| crystal | space group | case | theory | result |
|---|---|---|---|---|
| MoSeTe | - | sheet | GGA-PBE | lattice constant a 3.438 Å; lattice constant b 5.938 Å; mean distance to the nearest neighbour 2.606 Å; height between the outermost atoms 3.664 Å |
| Mn2K3Cl7 | I4/mmm, No. 139 | - | LDA | volume 24.3 Å³/atom |